Calculated properties

We ran r²SCAN on HSE06 geometries on Al on Y's site next to Ca on Y's site in cubic Y2O3 (Ia-3) (charge 0, spin 1/2, on the Y site with 6 O at a mean 2.28 Å and the Y site with 6 O at a mean 2.28 Å, about C1 symmetry, nucleus: Y with 6 O at 2.23 to 2.38 Å, 2.28 Å from the atom with the most spin) (remark: a lower, rearranged state exists; the isotropic part lacks core polarization) and found that its isotropic ⁸⁹Y hyperfine coupling a is 6.75 MHz and its axial ⁸⁹Y hyperfine coupling b (A∥ = a + 2b) is 0.07 MHz.